the third transition state in the aqueous cleavage of the Ge-O bond of Ge(OH)2F-OSiH3 (a cluster model of SiGe's oxide) by HF (3 further explicit waters, etchant at 1 mol/L, associative path; at this point: 2 H transfers) was studied in ωB97M-V/SMD//B3LYP-D4, where its Wiberg index of the scissile Ge–O bond to the leaving group equals 0.54, its IAO atomic charge at the Ge centre equals 1.76 e and its IAO charge on the leaving O equals -0.96 e.
Within ωB97X-D3(BJ), the transition state of the gas-phase ligand exchange Rh(MeCp)(chd) + AlH3 → RhH(chd) + AlH2(MeCp) (singlet path, step 1 of 2; chd: 1,3-cyclohexadiene) is found to have a d(Rh–C) for the bond broken by the reaction of 2.18 Å, a MBO of the Rh–C bond that breaks in the reaction of 1.32, a d(Al–H) for the bond broken by the reaction of 1.60 Å, a MBO of the Al–H bond that breaks in the reaction of 0.79, a distance between the Rh and H atoms that become bonded in the reaction of 2.29 Å and a Rh-H Mayer bond order (bond formed by the reaction) of 0.15.
Within ωB97M-V/SMD//B3LYP-D4 with no outer waters, the aqueous conversion of [PbCl(OH)(H2O)2] (seesaw, singlet) to [PbCl(OH)(H2O)] (trigonal pyramidal, singlet) (balanced with H2O(l)) (remark: not checked against measurements) is found to have a standard Gibbs energy change (ΔG°, 25 °C) of -6.4 kJ/mol.
The B_{Si}–Ga_{Si} pair in diamond cubic silicon in Fd-3m (charge -1, spin 1/2, about C3v symmetry, nucleus: Si with 1 B at 2.05 Å and 3 Si at 2.39 to 2.40 Å, 2.05 Å from the atom with the most spin, mean of 3 alike) was studied in PBEsol on HSE06 geometries (remark: probably depends on the cell's size), where its integrated spin magnetization in the atom's Voronoi volume equals 0.015 electrons.
the hydrolytic cleavage of the Si-Si bond of SiH2F-SiH3 in liquid water (cluster model for Si) (associative reaction in pure water with 3 more waters included explicitly, alternative to the lowest route found) was studied in PBE0-D3(BJ)/SMD//B3LYP-D4 (remark: this method missed its lab check), where its Gibbs free energy barrier at 25 °C (largest rise from the reactants or any preceding minimum) equals 92.5 kJ/mol.
The point defect Nb_{Si} in α-quartz silicon dioxide (spin state with total moment 2 μB for defect charge -1 and 1 μB for defect charge -2) was studied in HSE06 hybrid DFT (remark: a lower electronic state was found; from an extrapolated curve; such values missed their lab check), where its reorganization energy in charge state -2, from the optimized geometry of charge state -1 equals 3.09 eV.
Within rev-vdW-DF2, CH3O adlayer on the Ru(10-11) surface (surface cell area 0.93 nm²) (remark: lies above a mixture of thinner and denser layers in rev-vdW-DF2) is found to have a work function at a coverage of 11.9 per nm² of 3.40 eV and a Bader net charge per adsorbed species (mean) at 11.9/nm² of -0.49 e.
Rh on Hf's site in monoclinic HfO2 in P21/c (net spin 1 μB at charge 0 and 0 μB at charge -1) was studied in DD-r²SCAN, where its mass-weighted atomic displacement between the relaxed 0 and -1 charge states equals 1.50 amu^½ Å and its largest shift in atomic position between the relaxed 0 and -1 charge states equals 0.11 Å.
Within r2SCAN meta-GGA, an O atom (bonded to 1 In and 2 Ga; 3.62 Å from the defect) at an O vacancy holding one H (charge -1; as H on metal; the missing O was bonded to 1 In and 2 Ga; nearest metals In at 1.5 Å, Ga at 1.7 Å, Ga at 2.7 Å, Ga at 3.5 Å and In at 3.7 Å) in amorphous In-Ga-O with In:Ga = 1:1 (remark: such values missed their lab check; a learned potential made the glass; metals trap two of the electrons, and in HSE06 such forms are almost never as stable as charge +1) is found to have a ¹⁷O QCC (C_Q) of 5.54 MHz and a quadrupole asymmetry parameter η of 0.08.
The reaction Si-H* + SiH(NMe2)3 → Si-SiH(NMe2)2* + HNMe2 (ligand exchange on a hydrogen-ended surface) on H/Si0.5Ge0.5(100)-(2×1) with 1 H on every dimer atom (1.22 nm² surface cell) was studied in HSE06-D3(BJ)//r²SCAN+rVV10 (remark: not checked against measurements; one random arrangement of the alloy), where its forward reaction barrier from the adsorbed state equals 1.08 eV, its energy of the transition state above the separated reactants equals 0.36 eV and its activation energy of the reverse reaction starting from the adsorbed products equals 0.32 eV.
Interstitial O in zinc-blende InP in F-43m (neutral, 1e20 defects/cm³) was studied in PBEsol (partly with r²SCAN force constants) + T-matrix and Boltzmann transport (remark: the same calculation in r2SCAN missed its lab check; rough, as an atom is too loosely held to be harmonic), where its average inverse relaxation time for phonon-defect scattering at 0.5 THz equals 0.069 ns⁻¹, its average inverse relaxation time for phonon-defect scattering at 1 THz equals 14 ns⁻¹, its average inverse relaxation time for phonon-defect scattering at 1.5 THz equals 40 ns⁻¹, its average inverse relaxation time for phonon-defect scattering at 2 THz equals 42 ns⁻¹ and its average inverse relaxation time for phonon-defect scattering at 3 THz equals 6.9 ns⁻¹.
Within HISS, a C dangling bond (backed by three Si) with N in place of the C near the interface of Al2O3 on 4H-SiC(0001) (1.1 Å into the 4H-SiC from interface 2, the C face, (000-1), of 4H-SiC against Al2O3) (remark: one site in one model; not checked against measurements) is found to have a passivation reaction energy (negative if exothermic) exchanging atoms with N2 molecules and graphite (Fermi level at mid-gap of 4H-SiC) of -3.26 eV.
Within ωB97M-V//ωB97X-D3(BJ), removal of a neutral CO fragment from RhCl(CO)⁺ in vacuum to leave RhCl⁺ (remark: not checked against measurements) is found to have a dissociation energy at 0 K of 1.61 eV.
gaseous IrC10H17O, the monomer of Ir2(cod)2(OEt)2 (from the crystal with space group P2/c, 2 formula units per primitive cell) was studied in rev-vdW-DF2, where its dipole moment μ equals 2.15 D.
The point defect Si_{Zr} in ZrSi2 (zirconium disilicide) in Cmcm was studied in r2SCAN meta-GGA, where its Ω_rel (supercell size: 96 sites) equals 1.6 Å3 and its Bader charge on the Si antisite equals 0.05 e.
the aqueous cleavage of the Hf-O bond of Hf(OH)3-OY(OH)2(H2O) (a cluster model of doped or mixed HfO2) by F⁻ (3 additional explicit waters, etchant concentration 1 mol/L, via initial coordination of the entering group to the metal) was studied in LC-ωPBE-D3(BJ)/SMD//B3LYP-D4 (remark: this method missed its lab check; the change with temperature is unreliable; the metal has fewer neighbors than in many solids, so may react far more easily than its film; the metal may hold too few waters; ωB97M-V's barriers on metals are below measured ones; forms with a further bridge, which can be much lower, were left out), where its base-10 logarithm of the per-bond Eyring rate in s⁻¹ at 80 °C and an etchant concentration of 1 mol L⁻¹ equals 4.2.
Within BEEF-vdW on rev-vdW-DF2 geometries, an ordered monolayer of the carboxylic acid C5H10O2 (R-COOH → RCOO* + H*, R = butyl, H* on a surface anion) on bare m-ZrO2(-111) surface (2.25 × 10¹⁴ molecules/cm², 1 per cell) (remark: this kind of calculation missed its lab check; such changes were mostly too negative) is found to have a work function change upon coating (vacuum level shift, no band bending) of -1.30 eV.
Within a collision-limit estimate on ωB97M-V//PBE0-D3(BJ), the gas-phase reaction V(NtBu)(OH)3 → V(NtBu)(OH)2 + OH (remark: not checked against measurements; unsure, as CCSD(T) disagrees) is found to have an upper-limit estimate of log10(k∞ / s⁻¹) at T = 200 °C of -21.8, an upper-limit estimate of log10(k∞ / s⁻¹) at T = 300 °C of -14.6 and an upper-limit estimate of log10(k∞ / s⁻¹) at T = 400 °C of -9.6.
Within r²SCAN+rVV10, W_3 on clean AlN(10-10) (lowest total energy among the structures sampled, no cluster-surface reaction) (remark: this method missed its lab check) is found to have an island binding energy per atom with respect to well-separated adatoms (> 0 if bound) of 1.87 eV, a detachment energy of one atom to an isolated adatom of 2.68 eV, an energy per atom relative to the bulk metal of 3.20 eV and a cluster binding energy per atom with respect to atoms in vacuum (> 0 if bound) of 5.15 eV.
The reaction Si-O + HF → Si-F + H-O of one molecule with one Si-O bond in amorphous SiOₓ with x = 1.5 (modelled as Si44O66) (at one 1.64 Å bond picked as typical, with the attacked Si bonded to 4 O, and the leaving O to 2 Si at an angle of 124° to the bond) was studied in PBE0-D3(BJ) on r²SCAN+rVV10 geometries (remark: barely checked against measurements; the glass is a bond-switching model; probably about 0.2 eV too low, to judge by coupled cluster on molecules; the highest of 2 saddles), where its transition-state energy relative to the gas-phase molecule and pristine glass equals 1.22 eV and its activation energy Ea from the lowest-energy pre-reaction state at the bond equals 1.65 eV.
MoO2(NH)Br_ads + H_ads → MoO2(NH)_ads + HBr_ads on Mo2N(001) (β phase, Mo/N-terminated) was studied in harmonic transition-state theory on rev-vdW-DF2 (remark: this method missed its lab check on barriers; only an estimate, as no saddle converged), where its log10 of the reverse rate constant in s⁻¹ at 300 °C, per site at unit coverages equals 7.1.
Within PBE0-D3(BJ)//ωB97X-D3(BJ), the gas-phase dissociative ionization e⁻ + iBu → C3H6 + CH3⁺ + 2 e⁻ (parent molecule: isobutyl radical) (remark: not checked against measurements) is found to have a thermochemical threshold at 0 K of 11.04 eV.
The reaction Si-O + HF → Si-F + H-O of one molecule with one Si-O bond in Al2SiO5 in the amorphous state (at one 1.61 Å bond picked for a low product, with the attacked Si bonded to 4 O, and the leaving O to 1 Si and 1 Al at an angle of 155° to the bond, in the product) was studied in r²SCAN+rVV10 (remark: a learned potential made the glass; other bonds change too; the molecule splits at another bond first), where its d(Si–O) between the attacked and leaving atoms equals 3.14 Å, its d(Si–F) between the attacked atom and the F from the molecule equals 1.69 Å, its distance between the attacking molecule's fluorine and the transferring hydrogen equals 3.07 Å and its r(leaving O···transferred H) equals 0.97 Å.
The reaction Si-O + HF → Si-F + H-O of one molecule with one Si-O bond in low-k organosilicate glass (SiCOH) with a 1:3 CH3:Si ratio (Si30C10O55H30 supercell) (for one 1.64 Å Si–O bond selected for low transition-state energy, attacked Si coordinated by 3 O and 1 C, leaving O by 2 Si, Si–O–Si angle 124°) was studied in PBE0-D3(BJ) on r²SCAN+rVV10 geometries (remark: the glass is a bond-switching model), where its calculated Eg(Γ) before the molecule arrives equals 8.00 eV, its calculated supercell band gap at Γ with the unreacted molecule nearby equals 8.05 eV, its calculated Γ-point band gap of the cell at the transition state equals 7.99 eV and its calculated Γ-point electronic gap of the cell in the reaction's final state equals 8.14 eV.